Task: estimate the transition-state theory on HSE06-D3(BJ)//r2SCAN+rVV10 result for the reaction Ge-H* + MoO2Cl2 → Ge-(MoO2Cl2·H)* on hydrogen-passivated Si$_{0.5}$Ge$_{0.5}$(100)-(2×1) surface with a single H on every dimer atom (1.22 nm² supercell, gas pressure 10 Pa) (remark: r2SCAN+rVV10 missed its lab check on sticking probabilities; one random arrangement of the alloy; the product can fall back, so it assumes a further step that takes 1 s; with estimated vibrations).
Answer: log10 of the net rate per site in s⁻¹ at 150 °C, ignoring competing reactions -9.2, log10 of the net rate per site in s⁻¹ at 250 °C, ignoring competing reactions -10.1, log10 of the net rate per site in s⁻¹ at 350 °C, ignoring competing reactions -10.6 and log10 of the net rate per site in s⁻¹ at 450 °C, ignoring competing reactions -11.0

Task: estimate the transition-state theory on rev-vdW-DF2//r2SCAN+rVV10 result for the reaction Hf(OiPr)4 → Hf(OiPr)3* + OiPr* (Hf(OiPr)4 = tetraisopropoxohafnium) at a full inhibitor layer of butanethiol (bound by BuSH → C4H9S* + ½ H2; 6.1 per nm²) on bare W(110) (1.48 nm² cell, gas at 10 Pa) (remark: not checked against measurements; a structure isn't fully relaxed; from a constrained structure, not a true saddle; the final products' energy is unknown; with estimated vibrations).
Answer: log10 of the net rate per site in s⁻¹ at 150 °C, ignoring competing reactions -110.5, log10 of the net rate per site in s⁻¹ at 250 °C, ignoring competing reactions -90.5 and log10 of the net rate per site in s⁻¹ at 350 °C, ignoring competing reactions -76.8

Task: estimate the transition-state theory on rev-vdW-DF2//r2SCAN+rVV10 result for the reaction O-H* + Ru(EtCp)(dmpd) → O-Ru(dmpd)* + EtCpH (Ru(EtCp)(dmpd) = (2,4-dimethylpentadienyl)(ethylcyclopentadienyl)ruthenium) on Cu$_{2}$O(100) with 5.6 bridging OH per 100 Å² (model for the native oxide on copper) (1.43 nm² supercell, gas pressure 10 Pa) (remark: this method missed its lab check on sticking probabilities; a higher saddle may lie on the way; an upper limit; crowded by its periodic images).
Answer: log10 of the net rate per site in s⁻¹ at 150 °C, ignoring competing reactions -12.8, log10 of the net rate per site in s⁻¹ at 250 °C, ignoring competing reactions -10.7, log10 of the net rate per site in s⁻¹ at 350 °C, ignoring competing reactions -9.2 and log10 of the net rate per site in s⁻¹ at 450 °C, ignoring competing reactions -8.2

Q: What does transition-state theory on optB88-vdW//r2SCAN+rVV10 give for the reaction O-[C3H9Si]* + HfCl4 → O-HfCl3* + [C3H9Si]Cl at a full inhibitor layer of (dimethylamino)trimethylsilane (bound by SiMe3(NMe2) + H* → SiC3H9* + C2H7N; 2.8 per nm²) on (0001) facet of wurtzite-type ZnO bearing 5.6 bridging hydroxyl (OH) groups per square nanometer (1.44 nm² supercell, gas pressure 10 Pa) (remark: not checked against measurements; from a constrained structure, not a true saddle; the polar slab has an unscreened field; the top may be a constrained point on the way into the layer; with estimated vibrations)?
A: The log10 of the net rate per site in s⁻¹ at 150 °C, ignoring competing reactions is -4.7, the log10 of the net rate per site in s⁻¹ at 250 °C, ignoring competing reactions is -4.0 and the log10 of the net rate per site in s⁻¹ at 350 °C, ignoring competing reactions is -3.4.

Task: estimate the transition-state theory on r2SCAN+rVV10 result for the reaction Hf(MeCp)2Me(OMe) → Hf(MeCp)2(OMe)* + Me* (Hf(MeCp)2Me(OMe) = methoxo(methyl)bis(methylcyclopentadienyl)hafnium) on amorphous HfO2 with 6.7 F per nm² (1.19 nm² cell, gas at 10 Pa) (remark: this method missed its lab check on sticking probabilities; a lower path may exist; crowded by its periodic images; one patch of a glass that a learned potential made; the product can fall back, so it assumes a further step that takes 1 s; the slab has a lower form).
Answer: log10 of the net rate per site in s⁻¹ at 150 °C, ignoring competing reactions -5.6, log10 of the net rate per site in s⁻¹ at 250 °C, ignoring competing reactions -4.5, log10 of the net rate per site in s⁻¹ at 350 °C, ignoring competing reactions -5.1 and log10 of the net rate per site in s⁻¹ at 450 °C, ignoring competing reactions -6.6

Q: What does transition-state theory on r2SCAN+rVV10 give for the reaction [C2H3O2]* + Ru(acac)2(CO)2 → [C2H3O2]Ru(acac)2(CO)* + CO (Ru(acac)2(CO)2 = bis(acetylacetonato)dicarbonylruthenium) at a full inhibitor layer of acetic acid (bound by AcOH → C2H3O2* + ½ H2; 7.6 per nm²), less one molecule per cell, on bare Ru(0001) (1.57 nm² cell, gas at 10 Pa) (remark: not checked against measurements; an unconfirmed saddle; the separated products may be too high; the top may be a constrained point on the way into the layer; with estimated vibrations)?
A: The log10 of the net rate per site in s⁻¹ at 150 °C, ignoring competing reactions is -28.1, the log10 of the net rate per site in s⁻¹ at 250 °C, ignoring competing reactions is -23.4 and the log10 of the net rate per site in s⁻¹ at 350 °C, ignoring competing reactions is -20.2.

Q: What does transition-state theory on optB88-vdW//r2SCAN+rVV10 give for the reaction Mo(MeCp)(CO)2(NO) → Mo(MeCp)(CO)(NO)* + CO (Mo(MeCp)(CO)2(NO) = dicarbonyl(methylcyclopentadienyl)(nitrosyl)molybdenum) at a full inhibitor layer of bis(dimethylamino)dimethylsilane (bound by SiMe2(NMe2)2 + H* → SiC4H12N* + C2H7N; 2.1 per nm²), less one molecule per cell, on amorphous SiO2 with 4.1 OH per nm² (1.45 nm² cell, gas at 10 Pa) (remark: not checked against measurements; one patch of a glass that a learned potential made; the reference layer relaxed to a lower form; the slab has a lower form; with estimated vibrations)?
A: The log10 of the net rate per site in s⁻¹ at 150 °C, ignoring competing reactions is -14.9, the log10 of the net rate per site in s⁻¹ at 250 °C, ignoring competing reactions is -12.5 and the log10 of the net rate per site in s⁻¹ at 350 °C, ignoring competing reactions is -10.8.

Task: estimate the transition-state theory on HSE06-D3(BJ)//r2SCAN+rVV10 result for the reaction SiPh(OMe)3 → SiPh(OMe)2* + OMe* (with one of the surface's OH pulled off it and onto the Si, so that the unit has no bond to the surface; SiPh(OMe)3 = trimethoxy(phenyl)silane) on OH-terminated amorphous Al$_{2}$O$_{3}$ (7.2 OH nm⁻²) (2.22 nm² supercell, gas pressure 10 Pa) (remark: r2SCAN+rVV10 missed its lab check on sticking probabilities; a higher saddle may lie on the way; a product has no bond to the surface, and might desorb; one patch of a glass that a learned potential made; the product can fall back, so it assumes a further step that takes 1 s; the slab has a lower form; with estimated vibrations).
Answer: log10 of the net rate per site in s⁻¹ at 150 °C, ignoring competing reactions -5.6, log10 of the net rate per site in s⁻¹ at 250 °C, ignoring competing reactions -6.1, log10 of the net rate per site in s⁻¹ at 350 °C, ignoring competing reactions -7.8 and log10 of the net rate per site in s⁻¹ at 450 °C, ignoring competing reactions -9.0

Q: What does transition-state theory on optB88-vdW//r2SCAN+rVV10 give for the reaction [C6H5N]H* + TiBr4 → [C6H5N]TiBr3* + HBr at a full inhibitor layer of aniline (bound by aniline → C6H6N* + ½ H2; 4.5 per nm²), less one molecule per cell, on TiN(100) (clean surface) (1.78 nm² supercell, gas pressure 10 Pa) (remark: not checked against measurements; from a constrained structure, not a true saddle; the top may be a constrained point on the way into the layer; with estimated vibrations)?
A: The log10 of the net rate per site in s⁻¹ at 250 °C, ignoring competing reactions is -1.6, the log10 of the net rate per site in s⁻¹ at 400 °C, ignoring competing reactions is -1.4 and the log10 of the net rate per site in s⁻¹ at 550 °C, ignoring competing reactions is -1.3.

Task: estimate the transition-state theory on optB88-vdW//r2SCAN+rVV10 result for the reaction MoO2Cl2 → MoO2Cl* + Cl* at a full inhibitor layer of butanethiol (bound by BuSH → C4H9S* + ½ H2; 7.0 per nm²) on bare Rh(111) (0.99 nm² cell, gas at 10 Pa) (remark: not checked against measurements; a product has no bond to the surface, and might desorb; an inhibitor lifts off the surface, over an unknown barrier; an unconfirmed saddle; includes a rearrangement of the surface; its electronic state is in doubt; r2SCAN+rVV10's magnetism here may be an artefact; the inhibitors move aside, over an unknown barrier; the product can fall back, so it assumes a further step that takes 1 s; with estimated vibrations).
Answer: log10 of the net rate per site in s⁻¹ at 250 °C, ignoring competing reactions -12.1, log10 of the net rate per site in s⁻¹ at 400 °C, ignoring competing reactions -12.3 and log10 of the net rate per site in s⁻¹ at 550 °C, ignoring competing reactions -12.4

Task: estimate the transition-state theory on rev-vdW-DF2//r2SCAN+rVV10 result for the reaction Hf(OiPr)4 → C12H27HfO4* + H* (by C-H scission; Hf(OiPr)4 = tetraisopropoxohafnium) at a full inhibitor layer of aniline (bound by aniline → C6H6N* + ½ H2; 5.4 per nm²), less one molecule per cell, on clean Cu(111) surface (1.48 nm² supercell, gas pressure 10 Pa) (remark: not checked against measurements; assumes that the H is carried off; with estimated vibrations).
Answer: log10 of the net rate per site in s⁻¹ at 150 °C, ignoring competing reactions -16.0, log10 of the net rate per site in s⁻¹ at 250 °C, ignoring competing reactions -13.7 and log10 of the net rate per site in s⁻¹ at 350 °C, ignoring competing reactions -12.0

Q: What does transition-state theory on HSE06-D3(BJ)//r2SCAN+rVV10 give for the reaction Mo(CO)2(NO)* + H2 → MoH(CO)2(NO)* + H* (with that H on an atom that held the fragment) on β-Si3N4(0001) with 6.0 OH and 6.0 NH per nm², carrying the product of O-H* + Mo(MeCp)(CO)2(NO) → O-Mo(CO)2(NO)* + MeCpH (1.50 nm² supercell, gas pressure 10 Pa) (remark: not checked against measurements; the precursor's own reaction is doubtful; the product can fall back, so it assumes a further step that takes 1 s; the slab has a lower form; with estimated vibrations)?
A: The log10 of the net rate per site in s⁻¹ at 150 °C, ignoring competing reactions is -18.7, the log10 of the net rate per site in s⁻¹ at 250 °C, ignoring competing reactions is -17.1, the log10 of the net rate per site in s⁻¹ at 350 °C, ignoring competing reactions is -16.0 and the log10 of the net rate per site in s⁻¹ at 450 °C, ignoring competing reactions is -15.2.

Task: estimate the transition-state theory on optB88-vdW//r2SCAN+rVV10 result for the reaction Ru(tmm)(CO)3 → Ru(tmm)(CO)2* + CO* (Ru(tmm)(CO)3 = tricarbonyl(trimethylenemethane)ruthenium) at a full inhibitor layer of (dimethylamino)trimethylsilane (bound by SiMe3(NMe2) → SiC5H14N* + H*; 2.7 per nm²) on clean CoSi$_{2}$(111) whose top three atomic planes are Si, Co and Si, in that order (1.10 nm² supercell, gas pressure 10 Pa) (remark: not checked against measurements; a higher saddle may lie on the way; a spectator ligand has slipped on or left its metal; from a constrained structure, not a true saddle; the product can fall back, so it assumes a further step that takes 1 s; the top may be a constrained point on the way into the layer; with estimated vibrations).
Answer: log10 of the net rate per site in s⁻¹ at 150 °C, ignoring competing reactions -37.7, log10 of the net rate per site in s⁻¹ at 250 °C, ignoring competing reactions -33.5 and log10 of the net rate per site in s⁻¹ at 350 °C, ignoring competing reactions -30.7

Task: estimate the transition-state theory on optB88-vdW//r2SCAN+rVV10 result for the reaction Ru(EtCp)2 → C14H17Ru* + H* (by C-H scission, and then H2O leaves to the gas; Ru(EtCp)2 = bis(ethylcyclopentadienyl)ruthenium) at a full inhibitor layer of 3-hexyne (bound by hexyne + H* → C6H11*; 2.7 per nm²), less one molecule per cell, on amorphous MoO$_{3}$, OH coverage 4.1 nm⁻² (native MoOx model) (1.46 nm² supercell, gas pressure 10 Pa) (remark: not checked against measurements; from a constrained structure, not a true saddle; its electronic state is in doubt; one patch of a glass that a learned potential made; with estimated vibrations).
Answer: log10 of the net rate per site in s⁻¹ at 150 °C, ignoring competing reactions -6.0, log10 of the net rate per site in s⁻¹ at 250 °C, ignoring competing reactions -5.1 and log10 of the net rate per site in s⁻¹ at 350 °C, ignoring competing reactions -4.5

Q: What does transition-state theory on r2SCAN+rVV10 give for the reaction Si(NCO)4 → Si(NCO)3* + NCO* at a full inhibitor layer of aniline (bound by aniline → C6H6N* + ½ H2; 2.6 per nm²) on bare Mo(110) (1.54 nm² cell, gas at 10 Pa) (remark: not checked against measurements; an unconfirmed saddle; the product can fall back, so it assumes a further step that takes 1 s; with estimated vibrations)?
A: The log10 of the net rate per site in s⁻¹ at 150 °C, ignoring competing reactions is -21.9, the log10 of the net rate per site in s⁻¹ at 250 °C, ignoring competing reactions is -21.5 and the log10 of the net rate per site in s⁻¹ at 350 °C, ignoring competing reactions is -21.2.

Task: estimate the transition-state theory on rev-vdW-DF2//r2SCAN+rVV10 result for the reaction C3H9OSi* + H* → C3H10OSi at a full inhibitor layer of (dimethylamino)trimethylsilane (bound by SiMe3(NMe2) + H* → SiC3H9* + C2H7N; 2.8 per nm²) on wurtzite CoO(0001) with 5.7 bridging OH per nm² (a model of cobalt's native oxide) (1.40 nm² cell) (remark: r2SCAN+rVV10 missed its lab check on layers' densities and losses; the saddle may be that of another motion; this method nearly closes the oxide's gap).
Answer: log10 of the net rate per site in s⁻¹ at 150 °C, ignoring competing reactions -0.5, log10 of the net rate per site in s⁻¹ at 250 °C, ignoring competing reactions 3.1, log10 of the net rate per site in s⁻¹ at 350 °C, ignoring competing reactions 5.5 and log10 of the net rate per site in s⁻¹ at 450 °C, ignoring competing reactions 7.1